Formula & Symmetry & Functional & Result \\
\hline
hexagonal Zn2Mo3O8 & No. 186 & the study of doping limits (r2SCAN, against HSE06's band edges) & p-type doping limit above the valence-band top 0.66 eV; n-type doping limit below the conduction-band bottom -0.14 eV \\
triclinic Hg11O4I2BrCl & No. 1 & the study of doping limits (r2SCAN+rVV10, against HSE06's band edges) & p-type doping limit above the valence-band top 0.83 eV \\
tetragonal CsGaSb4Si2Se12 & No. 112 & the study of doping limits (r2SCAN+rVV10, against HSE06's band edges) & p-type doping limit above the valence-band top 1.02 eV; n-type doping limit below the conduction-band bottom 0.72 eV; lower doping limit 0.72 eV \\
Cd2Ta2O7 & Fd-3m & the study of doping limits (r2SCAN, against HSE06's band edges) & p-type doping limit above the valence-band top 1.60 eV \\